Simulation summary

[r2SCAN] pyrite-type ruthenium diselenide, (001) slab, 6.0 Å film: IP = 5.03 eV
[vdW-DF3-opt1] AlIn2GaN4 (aluminum indium gallium nitride) (I-4, #82): energy of mixing ΔE_mix (reference states: In3GaN4 and Al3GaN4, both in space group I-42m) = 4.767 meV per atom
[r²SCAN+D3(BJ)] BaLaZnNbO6 (P1), F substituting for O (site 3 of 6), 1 in 24 (remark: doubtful: the cells may differ in a second way, such as a distortion that only some of them made, so their differences needn't come from the stated change): calculated largest energy gap near the Fermi level = 3.086 eV, calculated E_gap (HOMO-LUMO) = 0.506 eV
[r2SCAN] ScCoGe, (10-10) film, about 11 Å thick (on the ordered crystal's own axes): density of electronic states g(E) within roughly 0.2 eV on either side of the Fermi level = 0.772 states/eV per atom
[AM05] CaLaCd2 intermetallic (Fm-3m, #225), Sc atom occupying a Ca lattice site, 25% Sc: density of electronic states g(E) within roughly 0.4 eV on either side of the Fermi level = 0.801 states/eV per atom
[r2SCAN] La2Pd3AuP4 (lanthanum palladium gold phosphide) (C222, #21), As atom occupying a P lattice site (site 2 of 3), 1 in 12: energy of substitution = 0.22 eV
[r²SCAN+D3(BJ)-ATM] Ga2SiS (I-42d), (110) surface, 9.8 Å film: IP = 5.35 eV
[r2SCAN] Pd3AuZn (C2/c): formation energy per atom = -0.30 eV atom⁻¹
[HSE06] Ca2Ta2O7 (calcium pyrotantalate) (C2/m, #12), vanadium atom occupying a Ta lattice site, 1 in 6: a = 6.747 angstrom, unit-cell edge length b = 9.684 angstrom, c-axis length = 5.447 angstrom, average distance from the impurity site to the 4 nearest atoms = 1.711 angstrom, per-atom volume change ΔV/V0 = -1.388 %
[PBEsol] Ti3Fe4P4 (Immm), Mn substituting for Ti (6-fold site), 1 in 9: energy of substitution = 2.51 eV
[r2SCAN] Zn4Cd2SeTe5 (P3m1, #156), neutral Te vacancy (site 2 of 5), 36-atom cell, from the pure elements: formation energy = 3.33 eV
[r2SCAN] MgCo intermetallic (Fd-3m, #227), neutral Co vacancy (site 2 of 2), 24-atom cell: avg. 1NN radial relaxation around the defect (+ outward, − inward) = 0.009 angstrom, displacement d_max of the most displaced host atom = 0.095 angstrom